Simulation summary

According to r²SCAN, cubic SiC (3C, F-43m) doped with 7.6×10²⁰ cm⁻³ As (1.56% of the C sites) (non-SOC calculation, ordered array of neutral impurities, host at its undoped r2SCAN lattice constants) (remark: not checked against measurements) has a Fermi level position above the conduction band edge of the undoped host in the rigid-band approximation (RBA) at the same electron count of 0.421 eV and an electronic density of states at E$_{F}$ from the undoped band structure, rigidly filled with the same number of conduction electrons of 2.9e+21 per eV per cm³.
According to PBEsol at r2SCAN's lattice, C on Al's site next to Si on Al's site in α-Al2O3 [R-3c] (charge 0, C3 symmetry, local vibrational mode: the only one) (remark: its lab check passed, but had no case like this) has a vibrational frequency in the harmonic approximation of 943 1/cm.
According to harmonic transition-state theory on r2SCAN+rVV10//rev-vdW-DF2, the reaction cymene* + O* → cyclo[C(C(CH3)2)CHCHC(CH3)CHCH]* + OH* on Ru(0001) (cymene: p-cymene) (remark: the same calculation in rev-vdW-DF2 missed its lab check on barriers) has a log10 k$_{fwd}$ (s⁻¹ per site, unit coverages) at 200 °C of -2.4, a log10 k$_{fwd}$ (s⁻¹ per site, unit coverages) at 300 °C of 0.4, a log10 k$_{fwd}$ (s⁻¹ per site, unit coverages) at 400 °C of 2.4 and a log10 of the reverse rate coefficient in s⁻¹ per surface site at 300 °C, for unit coverages of the reacting species of 0.9.
According to r2SCAN ΔSCF on r2SCAN+rVV10 geometries, an N atom (in C8H25HfN4; bonded to 2 C and Hf, and to Hf of the surface) of reacted Hf(NMe2)4 (turned into C8H25HfN4 (with H from the slab, on Hf and O)) on amorphous HfO2 with 6.7 OH per nm² (coverage 0.84 per nm²) (remark: not checked against measurements; one small patch, and a learned potential made the glass; other products may be lower) has a N 1s XPS peak shift in binding energy, with N bonded to 2 C and one Hf in vapor-phase Hf(NMe2)4 set to zero of -0.53 eV, a ΔBE_initial(N 1s) relative to N bound to 2 C and Hf in gas-phase TDMAHf of 0.52 eV and a N 1s final-state shift referenced to N bonded to 2 C and Hf in gaseous TDMAHf of -1.05 eV.
According to LAK on r2SCAN geometries, an O atom (bonded to 2 In and 1 Ga; 3.43 Å from the defect) at an O vacancy holding one H (charge -1; as H on metal; the missing O was bonded to 2 Ga and 1 Zn; nearest metals In at 2.0 Å, In at 2.1 Å, In at 2.4 Å, Ga at 2.8 Å and Ga at 3.5 Å) in InGaZnO$_{4}$ in the amorphous phase (remark: such values missed their lab check; a learned potential made the glass; it may ionize in a larger cell; metals trap two of the electrons, and in HSE06 such forms are almost never as stable as charge +1) has a ¹⁷O NMR quadrupolar coupling parameter C_Q of 5.12 MHz.
At the r2SCAN+rVV10 level, benzene adsorbed on W(110), with half a layer of O in threefold hollows (2×1) (coverage 0.88 per nm², intact) shows an energy cost of deforming the surface to its adsorbed geometry of 0.01 eV, a molecular deformation energy on adsorption of 0.01 eV, an interaction energy (E$_{int}$) of the distorted fragments, adsorbate and surface of -0.73 eV and an E$_{c}$^nl contribution to E$_{ads}$ of -0.46 eV.
At the transition-state theory with Eckart tunneling on ωB97M-V//ωB97X-D3(BJ) level, the gas-phase ligand exchange Nb((CH3)3CN)(N(CH3)2)3 + SiH2Cl2 → Nb((CH3)3CN)(N(CH3)2)2Cl + SiH2ClN(CH3)2 (remark: not checked against measurements; overstated, as the saddle lies below the reactants) shows a decadic logarithm of the fraction of reactive collisions in the infinite-pressure limit at 100 °C of -6.5, a decadic logarithm of the fraction of reactive collisions in the infinite-pressure limit at 200 °C of -6.6, a decadic logarithm of the fraction of reactive collisions in the infinite-pressure limit at 300 °C of -6.6 and a decadic logarithm of the fraction of reactive collisions in the infinite-pressure limit at 400 °C of -6.6.
At the rev-vdW-DF2 level, the dissociation of adsorbed C$_{2}$H$_{4}$ into adsorbed CH$_{2}$CH and H on CH$_{3}$C-precovered Rh(111) (6.0 CH$_{3}$C per nm²) (1.01 nm² surface supercell) (remark: not checked against measurements) shows a ΔE$_{rxn}$ (species adsorbed separately) of -0.10 eV.
According to LAK on r2SCAN geometries, an O atom (bonded to 2 In and 2 Zn; 3.83 Å from the defect) at an O vacancy (charge 0; the missing O was bonded to 1 In, 1 Ga and 2 Zn; nearest metals Zn at 1.6 Å, In at 1.9 Å, Zn at 2.3 Å, Ga at 2.5 Å and Zn at 3.2 Å) in a-InGaZnO (In:Ga:Zn = 1:1:2) (remark: such values missed their lab check; a learned potential made the glass; it may ionize in a larger cell; includes a lasting rearrangement of the glass) has a ¹⁷O NMR quadrupolar coupling parameter C_Q of -2.02 MHz.
At the r²SCAN level, polar orthorhombic (Pca21) Hf0.5Zr0.5O2 with Mn on 3.12% of the cation sites and compensating vacancies on 1.56% of the O sites (stress-free, one quasi-random Zr16Hf15MnO63 cell, single domain, axis 1 the long one and 3 along the polarization as counted from fluorite) (remark: not checked against measurements) shows an elastic modulus C44 of 84 GPa, an elastic modulus C55 of 80 GPa and an elastic modulus C66 of 118 GPa.
According to DD-r2SCAN, B on Al's site next to O on N's site in wurtzite AlN [P63mc] (in its lowest form at each charge) (remark: not checked against measurements) has a lowest principal value of the defect elastic dipole, q = +1, Fermi energy at the valence-band maximum (expansion positive) of -17.8 eV, a median eigenvalue of P$_{ij}$ for q = +1 and E$_{F}$ = E$_{v}$ (positive = lattice expansion) of -11.2 eV and a highest elastic dipole principal value for the defect with charge +1, Fermi level at the top of the valence band (expansion positive) of -1.1 eV.
According to TASK, a near-interfacial H_i defect in the SiO$_{2}$-on-Si(001) structure (model #3) (8.3 Å into the Si from interface 1, bonded to 2 Si at charge +1, bonded to 1 Si at charge -1) (remark: one site in one model; the same calculation in HSE06 missed its lab check) has an effective electron correlation energy, U_eff, of the defect in charge state 0 of -0.09 eV.